{"formula": "Pt5TlP", "sg": "P4/mmm", "case": "neutral Tl antisite on the Pt site (11-fold site), 28-atom supercell", "xc": "r²SCAN", "remark": "doubtful: the result may have an error that comes from the set-up or the analysis", "mean outward relaxation of the nearest neighbours around the defect [Å]": 0.195}
{"formula": "SbVO4", "sg": "I41md", "case": "neutral vacancy on the O sublattice (next to 2 Sb and 1 V), 24-atom supercell", "xc": "r²SCAN", "mean outward relaxation of the nearest neighbours around the defect [Å]": -0.036, "largest atomic shift in the host crystal [Å]": 0.200}
{"formula": "Mg3WRh4", "sg": "I4/mmm", "case": "neutral W-on-Rh antisite, 32-atom cell", "xc": "r²SCAN", "mean outward relaxation of the nearest neighbours around the defect [Å]": 0.019, "largest atomic shift in the host crystal [Å]": 0.097}
{"formula": "IrPd3", "sg": "I4/mmm", "case": "neutral Pd antisite on the Ir site, 32-atom supercell", "xc": "r²SCAN", "mean outward relaxation of the nearest neighbours around the defect [Å]": 0.024, "largest atomic shift in the host crystal [Å]": 0.026}
{"formula": "K3HfNb2O9", "sg": "P-3m1", "case": "neutral vacancy on the K sublattice (site 1 of 2), 30-atom supercell", "xc": "r²SCAN", "mean outward relaxation of the nearest neighbours around the defect [Å]": 0.014, "largest atomic shift in the host crystal [Å]": 0.070}
{"formula": "Ba8Sb5Te", "sg": "I-4", "case": "neutral Te antisite on the Sb site (site 1 of 2), 28-atom supercell", "xc": "r²SCAN", "mean outward relaxation of the nearest neighbours around the defect [Å]": 0.041, "largest atomic shift in the host crystal [Å]": 0.059}
{"formula": "TiNiAl2", "sg": "P3m1", "case": "neutral Ni-on-Al antisite (12-fold site), 36-atom cell", "xc": "r²SCAN", "mean outward relaxation of the nearest neighbours around the defect [Å]": -0.063, "largest atomic shift in the host crystal [Å]": 0.098}
{"formula": "Mg5Pt6Al", "sg": "Immm", "case": "neutral vacancy on the Mg sublattice (site 1 of 3), 24-atom supercell", "xc": "r²SCAN", "mean outward relaxation of the nearest neighbours around the defect [Å]": -0.034, "largest atomic shift in the host crystal [Å]": 0.153}
{"formula": "Hf7ZrN8", "sg": "P-1", "case": "neutral Hf vacancy (site 4 of 4), 32-atom cell", "xc": "r²SCAN", "mean outward relaxation of the nearest neighbours around the defect [Å]": 0.094, "largest atomic shift in the host crystal [Å]": 0.123}
{"formula": "NaICl2", "sg": "R-3m", "case": "neutral vacancy on the Cl sublattice, 28-atom supercell", "xc": "r²SCAN", "mean outward relaxation of the nearest neighbours around the defect [Å]": -0.530, "largest atomic shift in the host crystal [Å]": 1.877}
{"formula": "AgNi2GaF8", "sg": "Cmmm", "case": "neutral Ni vacancy, 24-atom cell", "xc": "r²SCAN", "mean outward relaxation of the nearest neighbours around the defect [Å]": 0.216, "largest atomic shift in the host crystal [Å]": 0.352}
{"formula": "Zr3C2Si", "sg": "P63/mmc", "case": "neutral vacancy on the Si sublattice, 36-atom supercell", "xc": "r²SCAN", "mean outward relaxation of the nearest neighbours around the defect [Å]": -0.014, "largest atomic shift in the host crystal [Å]": 0.076}
{"formula": "Zr4CN3", "sg": "P-1", "case": "neutral C antisite on the N site (site 3 of 3), 32-atom supercell", "xc": "r²SCAN", "mean outward relaxation of the nearest neighbours around the defect [Å]": -0.017, "largest atomic shift in the host crystal [Å]": 0.027}
{"formula": "CrAu5", "sg": "Cmmm", "case": "neutral Cr vacancy, 24-atom cell", "xc": "GGA-PBEsol", "mean outward relaxation of the nearest neighbours around the defect [Å]": -0.018, "largest atomic shift in the host crystal [Å]": 0.040}
{"formula": "Ga2Al4N3As3", "sg": "P3m1", "case": "neutral vacancy on the N sublattice (next to 4 Al), 36-atom supercell", "xc": "r²SCAN", "mean outward relaxation of the nearest neighbours around the defect [Å]": 0.056, "largest atomic shift in the host crystal [Å]": 0.551}
{"formula": "HfSnS2Te2", "sg": "P-3m1", "case": "neutral vacancy on the Te sublattice, 24-atom supercell", "xc": "r2SCAN+D3(BJ)", "mean outward relaxation of the nearest neighbours around the defect [Å]": -0.026, "largest atomic shift in the host crystal [Å]": 0.056}